Calculated properties

At the r²SCAN level, Cd2ScTaO6 (P21/c) shows a DOS effective mass md* of the conduction band of 0.38 m0, a conduction band effective density of states Nc at 300 K of 5.9e+18 cm⁻³, a splitting between the lowest and second-lowest conduction bands of 0.80 eV, a hole effective mass of 5.0 m0, a hole DOS effective mass of 6.5 m0 and a valence band effective density of states Nv at 300 K of 4.2e+20 cm⁻³.
At the r²SCAN level, Au2PtPd (R3m, no. 160) shows an average partial charge on palladium by Bader partitioning of 0.04 e, an average partial charge on platinum by Bader partitioning of -0.07 e and an average partial charge on gold by Bader partitioning of 0.01 e.
At the r²SCAN level, Rh2MnZr (Fm-3m, no. 225) shows a reflectance at 450 nm of 47 %, a reflectance at 550 nm of 45 %, a reflectance at 633 nm of 54 % and a reflectance at 650 nm of 56 %.
According to r²SCAN, Fe4Ta3Ti (P4/mmm, no. 123) has a magnetization M of 0.38 μB per atom.
At the r²SCAN level, Al4Au2Ca (Pnma, no. 62) shows a shortest Au–Al distance of 2.60 Å and a shortest Ca–Al distance of 3.05 Å.
According to r²SCAN+rVV10, Ca2LaMgN (P4/mmm) has a shortest La–N distance of 2.50 Å, a shortest Ca–N distance of 2.55 Å and a shortest Ca–Mg distance of 3.57 Å.
According to r²SCAN, BiCo2Ti8 (C2/m, no. 12) has a Fermi-level DOS projected onto Ti 3d orbitals (per eV per Ti atom) of 0.84, a Fermi-level DOS projected onto Co 3d orbitals (per eV per Co atom) of 0.49, a Fermi-level DOS projected onto Bi 6s orbitals (per eV per Bi atom) of 0.016 and a Fermi-level DOS projected onto Bi 6p orbitals (per eV per Bi atom) of 0.13.
At the r²SCAN+U level, NbCrO4 (I41md, no. 109) shows a DOS effective mass md* of the conduction band of 4.5 m0, a conduction band effective density of states Nc at 300 K of 2.4e+20 cm⁻³, a spacing of the two lowest conduction bands in the spin channel of the CBM of 0.02 eV, a hole effective mass of 6.7 m0, a hole DOS effective mass of 7.2 m0 and a valence band effective density of states Nv at 300 K of 4.8e+20 cm⁻³.
At the r²SCAN+rVV10 level, Sn-119 Mossbauer data on SnHg2Br2 (R-3m, no. 166) shows an isomer shift at Sn nuclei (CaSnO3 or SnO2 standard) of 4.23 mm/s, a quadrupole splitting ΔEQ of Sn of -0.13 mm/s, a principal EFG component Vzz at the Sn site of 1.59 ×10²¹ V/m² and a ηQ(Sn) of 0.00.
According to r²SCAN, Al5Pt3Si (C2/c, no. 15) has an atomic volume of 16.8 Å^3/atom.
At the r²SCAN level, AlFe6Ta5 (Immm, no. 71) shows a formation energy from the elements of -0.10 eV per atom.
At the r²SCAN level, KNa3Np2S6 (C2/m) shows an atomic volume of 24.4 Å^3/atom.